gas-phase dissociative ionization e⁻ + GeH3(OtBu) → GeH3⁺ + OtBu + 2 e⁻
functional: r²SCAN-D4//ωB97X-D3(BJ)
remark: not checked against measurements
Eth (thermochemical, 0 K): 11.63 eV

aqueous half-reaction [Fe(H3SiO4)(H2O)5]²⁺ + e⁻ ⇌ [Fe(H3SiO4)(H2O)5]⁺, ligand, in any protonation state: silicate
functional: ωB97M-V/SMD//B3LYP-D4 with no outer waters and a literature proton hydration energy
remark: this method missed its lab check; the method's mean absolute error on like measurements is 0.49 V
E° vs SHE: 1.23 V

single gas-phase pair of neutral Al and K atoms, ΔE = E_pair − ΣE_atom, lowest electronic state identified
functional: scalar-relativistic r²SCAN
remark: not checked against measurements
energy relative to the separated atoms at R = 2.6 Å: -0.094 eV
energy relative to the separated atoms at R = 2.8 Å: -0.400 eV

orthorhombic titanium disilicide [Cmcm], tungsten on the silicon site (WSi), Si (4c), 1NN: Si, 2.51 Å
functional: RPBE
remark: not checked against measurements
formation energy above that of the most favorable W site, at the Ti-rich extreme where the formation energy of a native defect falls to zero: 0.34 eV
formation energy above that of the most favorable W site, at the Si-rich extreme where the formation energy of a native defect falls to zero: 3.36 eV
relative formation energy of W (most stable site = 0) at chemical potentials midway between the two limits: 1.72 eV

O vacancy near the interface of SiO2 on Si0.5Ge0.5(001) strained to Si, 2.7 Å deep in the a-SiO2 layer measured from interface 1, bonded to 2 Si
functional: HISS
remark: one site in one model; one charge is only metastable; not converged with the cell's size; the same calculation in HSE06 missed its lab check
+2/+1 trap level above the Si0.5Ge0.5 valence band edge: -0.76 eV
+2/0 trap level above the Si0.5Ge0.5 valence band edge: -1.98 eV

4H-structured LaLuO3, fully relaxed, space group P31c
functional: r²SCAN+rVV10
remark: not checked against measurements; the 4H hexagonal cell is probably only metastable; the 4H hexagonal cell's phonons weren't tested
shortest unit-cell edge: 5.872 Å
middle lattice parameter: 5.872 Å
largest of the lattice constants a, b and c: 10.359 Å
volume per formula unit: 77.34 Å³
greatest distance of any atom from its ideal site: 1.07 Å

atomic S adsorbed on Ir(111), with a quarter layer of O in fcc hollows (2×2), θ = 0.98 nm⁻²
functional: r²SCAN+rVV10
net QTAIM charge of the adsorbate: -0.18 e
work function change upon adsorption: -0.14 eV
adsorbate spin magnetic moment from Hirshfeld partitioning (absolute value): 0.00 μB

clean TiN(100) surface, reaction Ru(EtCp)2 → C14H17Ru* + H* (by C-H scission, on the surface's metal atoms; Ru(EtCp)2 = bis(ethylcyclopentadienyl)ruthenium) at a full inhibitor layer of trimethoxy(propyl)silane (bound by Si(nPr)(OMe)3 → SiC5H13O2* + CH3O*; 1.7 per nm²), 1.78 nm² supercell
functional: rev-vdW-DF2//r²SCAN+rVV10
remark: not checked against measurements; from a constrained structure, not a true saddle; other bonds change too
transition-state energy referenced to the reactants at infinite separation: 1.75 eV
shift of the transition-state energy by the inhibitor, inhibited less uninhibited surface, each at its best site: 1.26 eV

the reaction Ta((CH3)3CN)(N(CH3)2)(NH3)* → Ta((CH3)3CN)(NH3)* + N(CH3)2* on N-terminated ε-TaN(10-11)
functional: harmonic transition-state theory on r²SCAN+rVV10//rev-vdW-DF2
remark: the same calculation in rev-vdW-DF2 missed its lab check on barriers
log10 k_fwd (s⁻¹) at 200 °C: 3.7
log10 k_fwd (s⁻¹) at 300 °C: 5.4
log10 k_fwd (s⁻¹) at 400 °C: 6.7
log10 of the reverse rate constant in s⁻¹ at 300 °C, per site at unit coverages: 6.3

gaseous MoF3Cl2
functional: PBE0-D3(BJ)
shortest Mo-F bond in the coordination sphere of the central atom: 1.799 Å
longest Mo–F distance from central atom to ligand: 1.871 Å
shortest Mo-Cl bond in the coordination sphere of the central atom: 2.214 Å
longest Mo–Cl distance from central atom to ligand: 2.281 Å
intrinsic atomic orbital charge on the central Mo: 1.79 e
central-atom Mo charge from Bader charge analysis: 2.59 e

cubic platinum [Fm-3m], Al substituting for Pt at the unstable stacking fault for 1/6[11-2] slip on (111)
functional: DFT-r2SCAN
remark: not checked against measurements
segregation energy at the site closest to the fault plane (negative = bound): 0.037 eV
ΔE_seg (most favorable site near the fault, negative = segregation favored): -0.035 eV
change in fault energy per 1% of sites, estimated for a dilute random solid solution: -3.2 mJ/m²

non-crystalline In–Ga–Zn oxide with [In]:[Ga]:[Zn] = 3:1:2, In atom (neighbours O at 2.05, 2.08, 2.08, 2.25 and 2.41 Å; nearest metal Zn at 2.85 Å; 5.02 Å from the defect) at an O vacancy holding one H (charge 0; as H on metal; the missing O was bonded to 2 In, 1 Ga and 1 Zn; nearest metals Zn at 1.9 Å, Ga at 2.0 Å, In at 2.1 Å, In at 2.2 Å and Ga at 3.7 Å)
functional: LAK on r²SCAN geometries
remark: not checked against measurements; a learned potential made the glass; it may ionize in a larger cell; the isotropic part lacks core polarization; this form is never the stable one in HSE06
¹¹⁵In isotropic hyperfine coupling constant: 92.0 MHz
smallest-magnitude eigenvalue of the In-115 hyperfine matrix: 91.0 MHz
intermediate-magnitude principal value of the ¹¹⁵In hyperfine tensor: 91.0 MHz
¹¹⁵In A-tensor principal value (largest by absolute value): 93.0 MHz